Simulation summary

InKCl3 [R3], +1% equibiaxial strain in (0001), other strain components zero
functional: HSE06
theoretical E_gap: 3.1 eV

Al2V [Cmmm], at the lattice parameters of TiAl2
functional: HSE06
theoretical E_gap: 0.0 eV

Ge3Si2 [R-3m]
functional: r²SCAN
lowest optical-branch frequency at the BZ center (negative for an imaginary mode): 55.80 cm-1

AgHg2InSe2S2 [Fmm2]
functional: PBEsol
Voigt–Reuss–Hill shear modulus: 14.88 GPa
VRH Young's modulus: 41.04 GPa
Γ-point frequency of the computational cell's topmost phonon branch: 286.0 cm-1
mixing energy relative to AgHg2InS4 and AgHg2InSe4 in the I-42m structure: 4.008 meV per atom
Hill-averaged Poisson ratio: 0.379
longitudinal wave speed cL in a polycrystal: 3.379 km s⁻¹

Sr6Te2S3Se [C2]
functional: r²SCAN
ε(0): 12

CaNi3Al2 [P6/mmm]
functional: HSE06
V/N: 15 Å³/atom

AlAu2Mg [Fm-3m]
functional: PBEsol
remark: without LO-TO splitting
ω_max(Γ): 263 cm-1

SnCd2Cs2Te4 [C2/m], uniaxial strain ε = -2% along [100]
functional: r²SCAN
theoretical direct band gap: 1.650 eV

NiCu2SiO4 [P2/m], uniaxial strain ε = -0.8% along [001]
functional: HSE06
largest on-site spin moment: 1.710 Bohr magnetons
strain-induced change in total energy: 0.553 meV per atom
tension-positive uniaxial stress: -2.179 GPa

beta-As2Te3 [R-3m], -0.8% biaxial strain in the (0001) plane
functional: r²SCAN+D3(BJ)
theoretical E_gap: 0.3 eV
experimental value: unstrained As2Te3 (monoclinic, C2/m): band gap = 1.0 eV (0 K)

In5P2As2Sb [Imm2]
functional: PBEsol
remark: without LO-TO splitting
ω_max(Γ): 311 cm-1

Hg2STe [P3m1]
functional: SG4
V/N: 30 Å³/atom

Ag5Hf [P4/mmm]
functional: HSE06
ΔEf: 0.1 eV/atom

Hg2Au3 [I4/mmm]
functional: PET-OMAD-S (machine-learned potential)
elastic constant C11: 121.2 GPa
elastic constant C12: 121.8 GPa
elastic constant C13: 113.3 GPa
elastic constant C33: 123.4 GPa
elastic constant C44: 11.21 GPa

La3Sb2Te [P-3m1], at the lattice parameters of Y3Sb2Te
functional: PBEsol
(ρλ)_c: 23.25 10⁻¹⁶ Ω m²

CuCd5 [P-3m1]
functional: optPBE-vdW
average DOS within approximately ±0.2 eV of the Fermi level: 0.324 states/eV per atom